Simulation summary

compound, functional, decimal logarithm of the solubility in atoms per cubic centimetre, supersaturation expressed as a chemical potential difference [eV]
"InAs–GaAs alloy (47% GaAs) doped with Be to 10^19.2 cm⁻³, grown at 500 °C, anion share 0.8 and a hydrogen partial pressure of 10^−1 bar, with a post-growth anneal at 400 °C", HSE (33% exact exchange) defect and phase energies with PBEsol corrections in mass action, 17.60, 0.497